Calculations on Cd5Hg3S7Te (Cm) with TASK yield a theoretical Eg of 1.36 eV.

Calculations on NbHfBa2Se6 (P4/mmm) with HSE06 hybrid DFT yield a theoretical Eg of 0.00 eV.

Calculations on h-BN (P63/mmc) (-2.4% uniaxial strain along [1-100]) with GW (G0W0 from PBE) yield a theoretical Eg of 5.17 eV. In experiments on unstrained BN (hexagonal, P63/mmc), the band gap is 6.4 eV (approximate).

Calculations on CaLi4Sb2 (R-3m) with r2SCAN meta-GGA yield a theoretical Eg of 1.09 eV.

Calculations on CeSb5 (C2/m) with r2SCAN meta-GGA yield a theoretical Eg of 0.00 eV.

With HSEsol, we obtain for Al2In3BAs6 (P3m1) a theoretical Eg of 0.00 eV.

With HSE06 hybrid DFT, we obtain for Sn4PbGe3Se2Te6 (Pm) a theoretical Eg of 0.45 eV.

Calculations on BiTe (Fm-3m) (-0.75% biaxial strain in the (001) plane) with HSE06 hybrid DFT yield a theoretical Eg of 0.00 eV.